DFT results

formula & system & method & remark & result \\
\hline
low-cristobalite SiO$_2$(101) carrying 4.9 single silanol (≡Si–OH) sites per nm² & etch step (*O)3Si(NH2) + HCl(g) → (*O)3SiCl + NH3(g) (HCl replacing NH2), 1.63 nm² cell & r²SCAN+rVV10 & the saddle covers only a later part of the step & zero-point energy correction to the barrier relative to the adsorbed reactant -0.01 eV \\
clean (2×2)-reconstructed InN(000-1) with indium adatoms & reaction H2(g) → H* + H* (dissociative adsorption; H goes to the N rest atom and H to the In adatom) at an adatom and the nearest rest atom (bare In and bare N), 1.30 nm² cell & r²SCAN+rVV10 & - & ZPE correction to the activation barrier, relative to the adsorbed state -0.02 eV; ZPE contribution to the saddle-point energy relative to the separated reactants 0.06 eV; change in zero-point energy on adsorption, before reaction 0.08 eV; ΔZPE of reaction (separated reactants → product) 0.21 eV \\
otherwise clean GaAs(001)-β2(2×4) & reaction AsH2C(CH3)3(g) + Cl* → AsHC(CH3)3* + HCl(g) (exchange with a surface group; the molecule's H atom bonds to the surface group's Cl atom, and the rest of the molecule stays on the surface) at a surface Ga atom at the trench's edge, a neighbouring As bears H, 2.55 nm² cell & r²SCAN+rVV10 & - & ZPE correction to the activation barrier, relative to the adsorbed state -0.12 eV; ZPE contribution to the saddle-point energy relative to the separated reactants -0.10 eV; change in zero-point energy on adsorption, before reaction 0.01 eV; change in zero-point energy from the separated reactants to the separated products -0.06 eV \\
amorphous HfF4 & ligand transfer F* + SOCl2 → Cl* + SOFCl, which hands Cl to a top Hf atom (originally bonded to 6 F), 1.39 nm² cell & r²SCAN+rVV10 & one site of one small amorphous model & ZPE correction to the activation energy from the adsorbed state -0.01 eV; change in zero-point energy from the separated reactants to the transition state 0.02 eV; ZPVE correction to the adsorption energy before reaction 0.04 eV; ΔE$_{ZPE}$ for the reaction, from isolated reactants to isolated products 0.01 eV \\
bare monoclinic HfO2(-111) & etch step CHF3(g) → CF2 (near the surface, with no covalent bond to it) + F (on 1 Hf) + H (on 1 O) (CHF3 breaking its C-F bond), 1.31 nm² cell & r²SCAN+rVV10 & other bonds change too & ZPE correction to the activation energy from the adsorbed state -0.18 eV; change in zero-point energy from the separated reactants to the transition state -0.15 eV \\
(10-10)-oriented AlN surface, otherwise free of adsorbates & reaction B(C2H5)3(g) + NH2* → NH(B(C2H5)2)* + C2H6(g) (exchange with a surface group; the two bonds swap partners) at a surface Al atom, a neighbouring N bears H, 1.23 nm² cell & r²SCAN+rVV10 & - & ZPE correction to the activation energy relative to the adsorbed state -0.16 eV; ΔE$_{ZPE}$ of the TS, referenced to infinitely separated reactants -0.05 eV; ZPE contribution to the adsorption energy of the intact reactant 0.11 eV; ZPE(separated products) − ZPE(separated reactants) 0.03 eV \\
GaF$_3$(01-12) carrying one additional GaF$_3$ formula unit & ligand transfer F* + SiCl4 → Cl* + SiFCl3, which hands Cl to the added Ga atom (originally bonded to 6 F), 2.01 nm² cell & r²SCAN+rVV10 & - & ZPE correction to the activation energy from the adsorbed state -0.02 eV; change in zero-point energy from the separated reactants to the transition state 0.01 eV; ZPVE correction to the adsorption energy before reaction 0.02 eV \\
H-terminated Ge(110) with one H per top-layer Ge atom & etch step Cl2(g) → Cl (on a further H) + Cl (on the site's own Ge and its neighbour Ge), with the surface's Ge-Ge (the named bond) and Ge-Ge and Ge-H parted, which frees HCl (the first reaction of Cl2 near the Ge-Ge back bond of (*Ge)(*GeH)GeCl2; once the site has reacted with 1 HCl), 1.36 nm² cell & r²SCAN+rVV10 & - & ZPE correction to the activation energy from the adsorbed state -0.01 eV; change in zero-point energy from the separated reactants to the transition state 0.00 eV; ZPVE correction to the adsorption energy before reaction 0.02 eV; ΔZPE of reaction (separated reactants → product) 0.02 eV \\